{"formula": "LiPt7", "sg": "#225", "xc": "DFT-r2SCAN", "density ρ [g/cm^3]": 19.24, "energy above the lowest-energy combination of other phases [meV per atom]": -36, "cohesive energy per atom [eV atom⁻¹]": 5.42, "total density of states (TDOS) at EF [per eV per atom]": 1.10}
{"formula": "Bi9In27Te18F", "sg": "#119", "case": "ISPIN = 1", "xc": "r²SCAN+rVV10", "density ρ [g/cm^3]": 7.50, "cohesive energy per atom [eV atom⁻¹]": 2.86, "total density of states (TDOS) at EF [per eV per atom]": 0.291}
{"formula": "dysprosium disulfide (DyS2)", "sg": "#129", "xc": "DFT-r2SCAN", "density ρ [g/cm^3]": 6.40, "energy above the lowest-energy combination of other phases [meV per atom]": 79, "total density of states (TDOS) at EF [per eV per atom]": 0.13, "experiment": "DyS2 (tetragonal): density 6.48 g/cm³"}
{"formula": "wurtzite-derived Zn3WN4", "xc": "r²SCAN+rVV10", "density ρ [g/cm^3]": 7.50, "energy above the lowest-energy combination of other phases [meV per atom]": -172, "cohesive energy per atom [eV atom⁻¹]": 4.53}
{"formula": "NaTaN2", "sg": "#166", "xc": "DFT-r2SCAN", "density ρ [g/cm^3]": 8.11, "energy above the lowest-energy combination of other phases [meV per atom]": -171, "cohesive energy per atom [eV atom⁻¹]": 5.76}
{"formula": "Tb3B2N4", "sg": "#71", "xc": "DFT-r2SCAN", "density ρ [g/cm^3]": 8.49, "energy above the lowest-energy combination of other phases [meV per atom]": 13, "total density of states (TDOS) at EF [per eV per atom]": 0.09}
{"formula": "Y15Bi16NiO48", "sg": "P1", "xc": "DFT-r2SCAN", "density ρ [g/cm^3]": 7.13, "cohesive energy per atom [eV atom⁻¹]": 5.43}
{"formula": "TmCuW2O8", "sg": "P2/c", "xc": "DFT-r2SCAN", "density ρ [g/cm^3]": 8.45, "energy above the lowest-energy combination of other phases [meV per atom]": 9}
{"formula": "CaNb3O6", "sg": "#71", "xc": "DFT-r2SCAN", "density ρ [g/cm^3]": 5.65, "energy above the lowest-energy combination of other phases [meV per atom]": 12, "cohesive energy per atom [eV atom⁻¹]": 6.72}
{"formula": "V5W5Si6", "sg": "#8", "xc": "DFT-r2SCAN", "density ρ [g/cm^3]": 10.18, "energy above the lowest-energy combination of other phases [meV per atom]": 41, "cohesive energy per atom [eV atom⁻¹]": 6.11, "total density of states (TDOS) at EF [per eV per atom]": 0.63}
{"formula": "A15 Cr3Ir", "xc": "DFT-r2SCAN", "density ρ [g/cm^3]": 11.03, "energy above the lowest-energy combination of other phases [meV per atom]": 89, "cohesive energy per atom [eV atom⁻¹]": 4.43, "total density of states (TDOS) at EF [per eV per atom]": 0.94}
{"formula": "HgCd2Te2Se", "sg": "#119", "xc": "r²SCAN+rVV10", "density ρ [g/cm^3]": 6.47, "energy above the lowest-energy combination of other phases [meV per atom]": 15, "cohesive energy per atom [eV atom⁻¹]": 2.30}